Simulation summary

## BiHfSbO6 [P-31c]
DFT (r2SCAN) results
avg. Bader vol. (Bi): 18.2 Å3
avg. Bader vol. (Hf): 10.1 Å3
avg. Bader vol. (Sb): 9.0 Å3
avg. Bader vol. (O): 14.5 Å3

## Ca4AgBi [C2/c]
DFT (r2SCAN) results
avg. Bader vol. (Ca): 21.0 Å3
avg. Bader vol. (Ag): 53.7 Å3
avg. Bader vol. (Bi): 65.5 Å3